Simulation summary

When an In atom (with a share of the trapped electrons; neighbours O at 2.08, 2.15 and 2.16 Å; nearest metal In at 2.83 Å; 4.87 Å from the defect) at interstitial H (charge -1; as a hydroxyl; nearest metals Zn at 2.4 Å, In at 2.7 Å, In at 2.8 Å, In at 2.8 Å and Ga at 3.4 Å) in amorphous indium gallium zinc oxide with an atomic ratio of In:Ga:Zn = 4:2:3 is calculated with LAK ΔSCF on r²SCAN geometries (remark: not checked against measurements; a learned potential made the glass; it may ionize in a larger cell; metals trap two of the electrons, and in HSE06 such forms are almost never as stable as charge +1; includes a lasting rearrangement of the glass; without the cell's charged background, about 0.2 eV higher per unit of positive charge), the In 3d core-level shift (CLS) from the mean In binding energy in the pristine film is -0.50 eV.
We ran DFT (PBEsol) on the band of the antisymmetric N-C stretch of CH3 bonded to N (3 modes per cell) at the reacting site after the step O-H* + Hf(NMe2)4 → O-Hf(NMe2)3* + HNMe2 on Si₀.₅Ge₀.₅(100) in which the dimer Si carries OH and the dimer Ge carries H, alternating sides along the row (1.2 nm² cell) (remark: not checked against measurements; one random arrangement of the alloy; the product may have lower forms) and found that its surface-normal component of the infrared intensity per cell is 32 km/mol.